First-principles data

Within ωB97M-V/SMD//B3LYP-D4 with no outer waters, the uncharged aqueous species [TaO(NH3)(OH)3(H2O)] (S = 0 state in a distorted octahedral environment) is found to have a Wiberg bond index (WBI) for Ta–N(ammonia) of 0.35, a Ta–oxo Wiberg bond index of 1.71, a lowest Ta–hydroxide bond order (Wiberg) of 0.74, a largest Ta–hydroxide Wiberg bond order of 0.80 and a Wiberg bond index (WBI) of the Ta–water bond of 0.20.